Calculated properties

Crystal, Symmetry, Functional, Remark, Formation energy [eV per atom]
PdPtBr4, Pc, DFT-PBEsol, -, -0.41
tetragonal dibismuth tetroxide, P42/mnm, MACE-MPA-0 (machine-learned potential), -, -1.16
In3GaAlSb5, Cm, DFT-PBE, -, -0.13
rhombohedral InN7Sc4Y2, R3m, DFT (LDA), doubtful: it includes the strain energy of another functional's geometry, -1.93